Task: estimate the r2SCAN with spin–orbit coupling result for p-type carriers in K2ZnCr4O14·2H2O (P-1) (remark: The holes are so heavy that they may hop rather than move in bands, which the calculation assumes).
Answer: thermoelectric power at 900 K and a carrier density of 1e+18 cm⁻³ 842 μV/K, thermoelectric power at 900 K and a carrier density of 1e+19 cm⁻³ 643 μV/K, thermoelectric power at 900 K and a carrier density of 1e+20 cm⁻³ 445 μV/K and thermoelectric power at 900 K and a carrier density of 1e+21 cm⁻³ 246 μV/K

Q: What does DFT (r2SCAN) give for AlCaO6ScSi (P21/c) (for T = 600 K)?
A: The cubic force at classical thermal amplitudes (% of harmonic) is 20, the percentage of the inverse lifetime of heat-carrying phonons due to four-phonon collisions is 15 and the percentage contribution of tunneling to thermal conductivity is 32.